Calculated properties

According to HSE06, S migration by the vacancy mechanism in β-Ga2O3 (space group C2/m) (path: the lowest for long-range travel along one line, on O's site, paired with a vacancy of O, charge +2) (remark: not checked against measurements) has an Em of 2.08 eV, a volume of migration, defined as +∂Em/∂p of -5.5 Å³, a strain derivative of the migration barrier for biaxial strain in the (001) plane (tensile positive) of 200 meV/% and a dE_m/dε (uniaxial stress ∥ [100], tensile ε > 0) of 182 meV/%.

At the r²SCAN+rVV10 level, the band of the rock of SiH2 bonded to two Si (mixed with the wag of H bonded to two Si; motion of the slab's own bonds; the higher in wavenumber of 2 such; one mode per cell) at the reacting site after the step Si2H6(g) → Si2H5* + H* (at the two atoms of one dimer (bare Si and bare Si)) on clean Si0.75Ge0.25(001)-2×1 (2.4 nm² per periodic cell) (remark: the product may have lower forms) shows a portion of the band attributable to the stated motion of 26 %.

At the CCSD(T)//ωB97X-D3(BJ) level, the HNC + H channel of gas-phase HCNH dissociation (parent molecule: iminomethyl radical) (remark: not checked against measurements) shows a dissociation energy at 0 K of 1.34 eV.

According to r²SCAN, an O atom (bonded to 2 In, 1 Ga and 1 Zn; 3.96 Å from the defect) at interstitial H (charge -1; as H on metal; nearest metals In at 1.9 Å, In at 1.9 Å, Ga at 2.8 Å, Ga at 2.8 Å and Zn at 3.2 Å) in amorphous InGaZnO4 (remark: not checked against measurements; a learned potential made the glass; usually not the lowest form at this charge; includes a lasting rearrangement of the glass; without the cell's charged background, about 0.2 eV higher per unit of positive charge; with the core hole its sign may differ) has an initial-state O 1s core-level binding energy shift relative to the O average in the defect-free film of 0.02 eV and an initial-state ΔBE(O 1s) vs. the same atom without the defect of -0.19 eV.

According to CCSD(T)//ωB97X-D3(BJ), the In(OH₂) + H channel of gas-phase InH(OH₂) dissociation (remark: not checked against measurements) has a dissociation energy at 0 K of 2.60 eV.

At the RPBE level, hcp Ru (space group P63/mmc) shows a lattice parameter a of 2.7345 Å and a c-axis lattice parameter of 4.3121 Å. In experiments on it, a = 2.71 Å (surface lattice constant of (0001)).

According to r²SCAN on r²SCAN+rVV10 geometries, an F atom (bonded to Mo; F-Mo 1.86 Å) of intact adsorbed MoF6 on hydroxylated monoclinic HfO₂(1̄11) surface (2.3 terminal OH/nm², 2.3 bridging OH/nm²) (surface concentration Γ = 0.76 nm⁻²) (remark: partly dissociated, with a bond stretched by over 18%) has a F Bader charge (ground state) of -0.54 e, a final-state Bader charge of F, including the core-hole charge of 0.05 e and an adsorbate Bader electron gain in the core-hole state (overstates charge transfer) of 0.37.

At the transition-state theory on PBEsol with r²SCAN+rVV10's prefactor level, a single Cu adatom on Cu(100) with Sb in a quarter of its top layer (remark: not checked against measurements; the adatom is metastable, as it's lower once it enters or rearranges the surface; the added element's arrangement is assumed; the prefactor is assumed, and may be tenfold off) shows an atomic exchange rate per path, adatom with surface atom, at 25 °C of 8.2e+07 s⁻¹, an atomic exchange rate per path, adatom with surface atom, at 100 °C of 7.1e+08 s⁻¹, an atomic exchange rate per path, adatom with surface atom, at 250 °C of 8.3e+09 s⁻¹ and an atomic exchange rate per path, adatom with surface atom, at 400 °C of 3.2e+10 s⁻¹.

According to transition-state theory on optB88-vdW//r²SCAN+rVV10, the reaction MoOF4 → MoOF3* + F* on amorphous TiO₂ film surface with an areal OH density of 4.1/nm² (at a gas pressure of 10 Pa, in a 1.46 nm² simulation cell) (remark: r2SCAN+rVV10 missed its lab check on sticking probabilities; a lower path may exist; one patch of a glass that a learned potential made; the product can fall back, so it assumes a further step that takes 1 s; with estimated vibrations) has a log10 of the net rate per site in s⁻¹ at 150 °C, ignoring competing reactions of -0.2, a log10 of the net rate per site in s⁻¹ at 250 °C, ignoring competing reactions of -2.6, a log10 of the net rate per site in s⁻¹ at 350 °C, ignoring competing reactions of -4.4 and a log10 of the net rate per site in s⁻¹ at 450 °C, ignoring competing reactions of -5.7.

According to transition-state theory on PBEsol, a single Co adatom on a 1-ML pseudomorphic Ag overlayer on Pt(111) (remark: not checked against measurements; the added element's arrangement is assumed; only a scale, as the barrier is under 3 kT) has a hopping rate per path in the easiest direction at 25 °C of 1.4e+11 s⁻¹, a hopping rate per path in the easiest direction at 100 °C of 2.5e+11 s⁻¹, a hopping rate per path in the easiest direction at 250 °C of 4.7e+11 s⁻¹ and a hopping rate per path in the easiest direction at 400 °C of 6.7e+11 s⁻¹.

According to HISS, V_O with added N near the a-Al₂O₃/a-InGa₃Zn₂O₈ interface (0.8 Å deep in a-InGa₃Zn₂O₈, measured from interface 2) (remark: one site in one model; a metastable level in HSE06; includes a wider rearrangement of the stack; the same calculation in HSE06 missed its lab check) has a thermodynamic transition level ε(+3/+2) relative to the valence band maximum of amorphous InGa₃Zn₂O₈ of 2.30 eV and a thermodynamic transition level ε(+2/+1) relative to the valence band maximum of amorphous InGa₃Zn₂O₈ of 1.72 eV.

According to r²SCAN, cubic rocksalt (B1) GaN with 45.8% scandium substitution on the cation sublattice (unstressed, disorder represented by a single Ga₂₆Sc₂₂N₄₈ quasirandom cell) has a lattice parameter a of 4.361 Å.

According to transition-state theory on r²SCAN+rVV10, the reaction O-H* + Hf(MeCp)2Me2 → O-Hf(MeCp)2Me* + CH4 (Hf(MeCp)2Me2 = dimethylbis(methylcyclopentadienyl)hafnium) at a full inhibitor layer of bis(dimethylamino)dimethylsilane (bound by SiMe2(NMe2)2 + H* → SiC4H12N* + C2H7N; 2.1 per nm²) on amorphous SiO₂ film surface with an areal OH density of 4.1/nm² (at a gas pressure of 10 Pa, in a 1.45 nm² simulation cell) (remark: not checked against measurements; one patch of a glass that a learned potential made; the slab has a lower form; with estimated vibrations) has an activation energy for reaction out of the adsorbed state from the Arrhenius equation at 250 °C of 1.51 eV, a log10(A / s⁻¹) for the reaction from the adsorbed state at 250 °C of 11.5, a log10(k/s⁻¹) from the adsorbed state at 250 °C of -3.1, a log10 of the reverse rate constant in s⁻¹ at 250 °C of -5.8 and a log10 of the fraction of impinging molecules that react at 250 °C of -14.1.

According to r²SCAN+rVV10 with HSE06 band edges, a boron interstitial defect (Bᵢ) in ordered InAs₀.₂₅P₀.₇₅ (space group P4̄3m) (ordered alloy) (remark: a lower state may be missing; a further charge may be stable) has a q_min (lowest stable charge state) of 0.00 e.

At the ωB97M-V//ωB97X-D3(BJ) level, the gas-phase reaction SiOF(OH)⁻ → SiOF⁻ + OH (remark: not checked against measurements) shows an energy change on dissociation at 0 K of 3.30 eV.

According to rev-vdW-DF2, HCO adsorbed on Al/Ir-terminated IrAl(110) (remark: this method missed its lab check) has a ΔE_form with CH₄, H₂O and H₂ gases as the energy reference of 1.05 eV.

According to r²SCAN+rVV10, the band of the bend of OH bonded to three Y (the higher in wavenumber of 2 such; 6 modes per cell) on hydroxylated (111) facet of bixbyite-structured Y₂O₃ with 3.1 bridged OH groups/nm² (1.9 nm² per periodic cell) (remark: such values missed their lab check in r2SCAN+rVV10) has an ω_harm (lowest mode of the band) of 558 1/cm, an ω_harm (highest mode of the band) of 592 1/cm, a harmonic infrared absorption frequency for surface-normal polarisation of 576 1/cm and a harmonic vibrational wavenumber for polarisation in the surface plane of 567 1/cm.

At the ωB97M-V//ωB97X-D3(BJ) level, the gas-phase abstraction Ni(dmap)2 + OH → Ni(CH3N(CH3)CH2CH(CH2)O)(dmap) + H2O (dmap: 1-dimethylamino-2-propoxide) (remark: this method missed its lab check on transition metals' reaction enthalpies) shows a heat of reaction ΔH at 298 K of -61.6 kJ/mol, a ΔG_rxn (100 °C, 1 bar) of -70.5 kJ/mol, a ΔG_rxn (200 °C, 1 bar) of -73.0 kJ/mol, a ΔG_rxn (300 °C, 1 bar) of -75.6 kJ/mol and a ΔG_rxn (400 °C, 1 bar) of -78.3 kJ/mol.

According to r²SCAN+rVV10, the etch step (*N)3SiF + HF(g) + HF(g) → (*N)2SiF2 + *NH + HF(g) (HF breaking the Si-N back bond, with a second HF as the proton's relay) on Si₃N₄ (amorphous, surface F: 4.3 nm⁻², surface NH: 4.3 nm⁻²) (Si center, neighbors before reaction F (1.58 Å), N (1.73 Å), N (1.77 Å) and N (1.80 Å), scission of the 1.80 Å bond, 1.16 nm² cell) (remark: one patch of a glass that a learned potential made; one site of one small amorphous model; the surface is metastable, as it has a lower form) has a Hirshfeld atomic charge q(Si) of the reacting atom at the TS of 0.56 e.

At the r²SCAN level, an In atom (bonded to 5 O; 3.20 Å from the defect) at interstitial H (charge -1; as a hydroxyl; nearest metals Ga at 2.4 Å, In at 2.6 Å, In at 2.7 Å, In at 3.2 Å and In at 3.2 Å) in amorphous InGaZnO_x (In/Ga/Zn molar ratio 2/2/1) (remark: not checked against measurements; a learned potential made the glass; metals trap two of the electrons, and in HSE06 such forms are almost never as stable as charge +1; includes a lasting rearrangement of the glass; without the cell's charged background, about 0.2 eV higher per unit of positive charge; with the core hole its sign may differ) shows an initial-state In 1s core-level binding energy shift relative to the In average in the defect-free film of 0.26 eV and an initial-state ΔBE(In 1s) vs. the same atom without the defect of -0.04 eV.

At the ωB97M-V without VV10//ωB97X-D3(BJ) level, gaseous GaMe3(OMe2) (name: (dimethyl ether)trimethylgallium) (remark: not checked against measurements) shows a mean static electronic polarizability ⟨α⟩ of 15.0 Å³.

At the r²SCAN level, an O atom (bonded to 3 In and 1 Zn at 1.97 to 2.32 Å) in amorphous In-Ga-Zn oxide (In:Ga:Zn = 2:1:2) (defect-free, quenched sample 2) (remark: such values missed their lab check; a learned potential made the glass) shows a ¹⁷O quadrupolar coupling constant C_Q of -1.13 MHz and a quadrupolar asymmetry of 0.84.

According to RPBE, Sc substituting for Al at the coincidence interface of Al3Sc(111) with Ta-terminated WC-type TaN(0001) (one antisite atom per 0.87 nm², matched at 1:4 surface cells, rotated by 0°, TaN strained by -1.6% and -1.6%) (remark: the same calculation in r2SCAN missed its lab check; an idealized interface, with no sites tried inside the TaN; the conductor would break within itself first) has a Rice–Wang change in the work of separation per antisite atom on the Al₃Sc fracture surface (negative if embrittling) of -0.59 eV.

According to rev-vdW-DF2//PBE0-D3(BJ), the gas-phase reaction AlH2(acac) → AlH(CH3C(O)CHC(CH2)O) + H2 (acac: acetylacetonate) (remark: the same calculation in ωB97M-V missed its lab check on main-group barriers) has an activation enthalpy ΔH‡ at 298 K, one step of 171.8 kJ/mol.

According to LC-ωPBE-D3(BJ)/SMD//B3LYP-D4 with no outer waters and a literature proton hydration energy, the aqueous equilibrium [Cu(C6H6O7)(H2O)3] ⇌ [Cu(C6H5O7)(H2O)3]⁻ + H⁺ (ligand, in any protonation state: citrate) (remark: the same calculation in ωB97M-V/SMD missed its lab check; the method's mean absolute error on like measurements is 4.1 log units) has a −log Ka at 25 °C of 5.9.

According to scalar-relativistic LDA, the Sn + Os system (two neutral atoms in free space) (lowest state found, referenced to the free atoms) (remark: not checked against measurements) has a pair potential V(r) at r = 0.9 Å of 458.3 eV and a pair potential V(r) at r = 1 Å of 288.0 eV.

According to ωB97M-V//ωB97X-D3(BJ), the gas-phase ion-pair formation e⁻ + MoF2Cl2 → MoFCl2⁺ + F⁻ + e⁻ (remark: not checked against measurements) has an Eth (thermochemical, 0 K) of 10.40 eV.

At the HSE06 level, a chromium-on-aluminum substitution (Cr_Al) in alpha-Al₂O₃ (space group R3̄c) (ground-state structure at each charge state q) (remark: the supercell may bias an open shell's anisotropy; not checked against measurements) shows a gradient of formation energy against tensile biaxial strain, (001) plane, charge +1, p-type limit (EF at VBM) of 35 meV/% and a formation energy strain slope, uniaxial tension ∥ [100], q = +1, EF − E_VBM = 0 of 12 meV/%.

According to RPBE on r²SCAN+rVV10 geometries, a KNbO₃(001) thin-film capacitor (polar tetragonal P4mm phase) with TiC(001) electrodes at zero bias (short circuit) (16 cation planes thick, ending in NbO2 below and KO above, rock-salt TiC strained to fit the film, abrupt single-domain model, at the top electrode) (remark: the same calculation in r2SCAN+rVV10 missed its lab check; the electrode is strained by up to 8.1%; sensitive to the k-mesh; carriers spilled into the film in r2SCAN+rVV10, so barriers and fields reflect a pinned band edge, not the interface; includes any change in the interface's bonding) has a Φn(P away from electrode) − Φn(P toward electrode) of 0.64 eV.

According to PBE0-D3(BJ), the gas-phase reaction PH2(nPr) → PH2 + nPr has a bond dissociation enthalpy (BDE) at 298 K of 286.0 kJ/mol and a reaction entropy change at 298 K, 1 bar of 180 J/(mol K).

At the HSE06 ΔSCF on r²SCAN geometries level, a Zn atom (neighbours O at 2.00, 2.02, 2.12, 2.16 and 2.17 Å; nearest metal Zn at 2.82 Å) in a-Ga-Zn-O (cation ratio Ga:Zn = 1:2) (quenched structure 2, no defects) (remark: not checked against measurements; a learned potential made the glass) shows a Zn 2p core-level binding energy shift relative to the Zn average in the defect-free film of 0.01 eV.

According to PBE0-D3(BJ)//ωB97X-D3(BJ), the gas-phase dissociative ionization e⁻ + Fe(allyl)2 → Fe(allyl) + allyl⁺ + 2 e⁻ (remark: not checked against measurements; a ground state's spin is unsure) has an Eth (thermochemical, 0 K) of 11.21 eV.